Simulation summary

compound, case, functional, remark, result
Si(100)-(2×1):H with one H bonded to each Si of every dimer, "band of the Si-H stretch of SiH bonded to three Si (4 modes per cell) at the reacting site before the step Si-H* + RuCp2 → Si-Ru(C5H5)* + CpH, in-plane cell area of 1.2 nm²", rev-vdW-DF2, not checked against measurements, out-of-plane IR intensity per cell 70 km/mol
low-cristobalite SiO2(101) (single-silanol coverage: 4.9 nm⁻²), "band of the symmetric Si-N stretch of N bonded to two C and Si (one mode per cell) at the reacting site after the step O-H* + SiMe2(NMe2)2 → O-SiMe(NMe2)2* + CH4, in-plane cell area of 1.6 nm²", PBEsol, "not checked against measurements; the product may have lower forms; less sure, as it couples to atoms that were held; rough, from few k-points", total in-plane IR intensity per cell (both components added) 26 km/mol